Calculated properties

According to PBEsol+DMFT, CoPt5Ni4 (P4/mmm) has a largest long-lived d-shell local moment in the paramagnetic state of 1.244 Bohr magnetons, a largest instantaneous d-shell magnetic moment of 1.782 Bohr magnetons and a quasiparticle mass enhancement factor m*/m$_b$ of 1.930.

According to PBEsol+DMFT, Mn$_3$Si$_4$ (I4/mmm) has a largest long-lived d-shell local moment in the paramagnetic state of 0.439 Bohr magnetons, a largest instantaneous d-shell magnetic moment of 1.852 Bohr magnetons and a quasiparticle mass enhancement factor m*/m$_b$ of 1.385.

According to PBEsol+DMFT, Nb substituting for Cd in chalcopyrite CdGeAs2 (I-42d) (1 in 10) has a largest long-lived d-shell local moment in the paramagnetic state of 1.206 Bohr magnetons and a largest instantaneous d-shell magnetic moment of 1.973 Bohr magnetons.

According to PBEsol+DMFT, a neutral Co vacancy in Mg2Ir5CoB2 (P4/mbm) (40-atom cell) has a largest long-lived d-shell local moment in the paramagnetic state of 1.845 Bohr magnetons and a largest instantaneous d-shell magnetic moment of 2.088 Bohr magnetons.

According to PBEsol+DMFT, a (010) slab of manganese gallium oxide (MnGa$_2$O$_4$) (C2/m) (slab thickness = 4.5 Å) (remark: not the ground state) has a largest long-lived d-shell local moment in the paramagnetic state of 4.838 Bohr magnetons and a largest instantaneous d-shell magnetic moment of 4.854 Bohr magnetons.

At the PBEsol+DMFT level, Al$_4$Fe$_3$Mn$_2$ (10-10) (P-3m1) (slab thickness = 7.1 Å) shows a largest long-lived d-shell local moment in the paramagnetic state of 3.608 Bohr magnetons and a largest instantaneous d-shell magnetic moment of 3.727 Bohr magnetons.

At the PBEsol+DMFT level, WMnB$_4$ (P2$_1$/m) shows a largest long-lived d-shell local moment in the paramagnetic state of 0.863 Bohr magnetons, a largest instantaneous d-shell magnetic moment of 2.175 Bohr magnetons and a quasiparticle mass enhancement factor m*/m$_b$ of 1.741.

According to PBEsol+DMFT, TaTi$_2$Si$_6$ (C222) has a largest long-lived d-shell local moment in the paramagnetic state of 0.098 Bohr magnetons and a largest instantaneous d-shell magnetic moment of 1.631 Bohr magnetons.

According to PBEsol+DMFT, InPd$_4$Y$_5$ (101) (P4/mmm) (slab thickness = 6.9 Å) has a largest long-lived d-shell local moment in the paramagnetic state of 0.017 Bohr magnetons, a largest instantaneous d-shell magnetic moment of 0.787 Bohr magnetons and a quasiparticle mass enhancement factor m*/m$_b$ of 1.006.

According to PBEsol+DMFT, Mn$_3$NaO$_6$ (010) (C2/m) (slab thickness = 4.2 Å) has a largest long-lived d-shell local moment in the paramagnetic state of 3.364 Bohr magnetons and a largest instantaneous d-shell magnetic moment of 3.541 Bohr magnetons.

At the PBEsol+DMFT level, Sb substituting for Se in TiSn3S6Se2 (R-3m) (1 in 4) shows a largest long-lived d-shell local moment in the paramagnetic state of 0.052 Bohr magnetons and a largest instantaneous d-shell magnetic moment of 1.445 Bohr magnetons.

According to PBEsol+DMFT, a Cu$_{\mathrm{Si}}$ center in Ni$_2$HfSi$_2$ (I4/mmm) (substitution level 1/10) has a largest long-lived d-shell local moment in the paramagnetic state of 0.081 Bohr magnetons and a largest instantaneous d-shell magnetic moment of 0.980 Bohr magnetons.

At the PBEsol+DMFT level, a sheet of HfZrNbS6 (P312) (1 layer) shows a largest long-lived d-shell local moment in the paramagnetic state of 0.330 Bohr magnetons, a largest instantaneous d-shell magnetic moment of 1.669 Bohr magnetons and a quasiparticle mass enhancement factor m*/m$_b$ of 1.153.

According to PBEsol+DMFT, a Sr$_{\mathrm{La}}$ center (20-fold site) in Co$_4$LaB (P6/mmm) (substitution level 1/6) has a largest long-lived d-shell local moment in the paramagnetic state of 1.301 Bohr magnetons and a largest instantaneous d-shell magnetic moment of 1.749 Bohr magnetons.

At the PBEsol+DMFT level, RhFe$_3$Ti$_4$ (P4/mmm) shows a largest long-lived d-shell local moment in the paramagnetic state of 0.370 Bohr magnetons, a largest instantaneous d-shell magnetic moment of 1.724 Bohr magnetons and a quasiparticle mass enhancement factor m*/m$_b$ of 1.440.

At the PBEsol+DMFT level, a 2D form of VZr$_2$Hf$_2$Se$_{10}$ (C2/m) (1L nanosheet) shows a largest long-lived d-shell local moment in the paramagnetic state of 1.353 Bohr magnetons, a largest instantaneous d-shell magnetic moment of 2.039 Bohr magnetons and a quasiparticle mass enhancement factor m*/m$_b$ of 2.380.

According to PBEsol+DMFT, PtFeSc$_2$ (Fm-3m) has a largest long-lived d-shell local moment in the paramagnetic state of 0.342 Bohr magnetons and a largest instantaneous d-shell magnetic moment of 1.701 Bohr magnetons.

At the PBEsol+DMFT level, Pd$_2$CaO$_4$ (I4$_1$/a) shows a largest long-lived d-shell local moment in the paramagnetic state of 0.181 Bohr magnetons and a largest instantaneous d-shell magnetic moment of 1.151 Bohr magnetons.

At the PBEsol+DMFT level, Bi$_2$PtNiO$_8$ (P2/m) shows a largest long-lived d-shell local moment in the paramagnetic state of 1.755 Bohr magnetons and a largest instantaneous d-shell magnetic moment of 1.835 Bohr magnetons.

According to PBEsol+DMFT, CoZrSi (Pnma) has a largest long-lived d-shell local moment in the paramagnetic state of 0.156 Bohr magnetons, a largest instantaneous d-shell magnetic moment of 1.414 Bohr magnetons and a quasiparticle mass enhancement factor m*/m$_b$ of 1.211.

At the PBEsol+DMFT level, Re substituting for Ga in FeCo2Ga (Fm-3m) (1 in 8) shows a largest long-lived d-shell local moment in the paramagnetic state of 2.570 Bohr magnetons and a largest instantaneous d-shell magnetic moment of 2.770 Bohr magnetons.

At the PBEsol+DMFT level, PdRb$_2$I$_2$Br$_4$ (I4/mmm) shows a largest long-lived d-shell local moment in the paramagnetic state of 0.000 Bohr magnetons and a largest instantaneous d-shell magnetic moment of 0.870 Bohr magnetons.

According to PBEsol+DMFT, a N$_{\mathrm{O}}$ center (next to 1 Sn) in SnMnSr$_4$O$_8$ (P4/mmm) (substitution level 1/16) (remark: not the ground state) has a largest long-lived d-shell local moment in the paramagnetic state of 3.035 Bohr magnetons and a largest instantaneous d-shell magnetic moment of 3.238 Bohr magnetons.

At the PBEsol+DMFT level, a Fe$_{\mathrm{Ni}}$ center in nickel(II) diselenite (NiSe$_2$O$_5$) (C2/c) (substitution level 1/4) shows a largest long-lived d-shell local moment in the paramagnetic state of 3.844 Bohr magnetons and a largest instantaneous d-shell magnetic moment of 3.865 Bohr magnetons.